Calculated properties

Cl(S) (next to 3 Cu and 1 S) in Cu₄NaS₄ (No. 164) (25% Cl) was studied in DFT-PBEsol, where its average DOS within approximately ±0.4 eV of the Fermi level equals 0.687 states/eV per atom.
the Cu₂NiCo₃(112̄0) surface (No. 187) (3.7 Å film) was studied in DFT-HSE06 (remark: doubtful: the run may have ended in a false, metastable or unconverged electronic or spin state), where its work function Φ equals 4.1 eV.